First-principles data

CaYPd2 in P4/mmm by r²SCAN (remark: metallic, and in good metals electrons carry most of the heat) → Pugh's ductility index (B/G) 2.30, compressional wave velocity 4.07 km/s, transverse sound velocity 2.14 km/s, Debye sound velocity vD 2.39 km/s, Debye temperature 255 K, minimal lattice thermal conductivity (k_min) 0.60 W m⁻¹ K⁻¹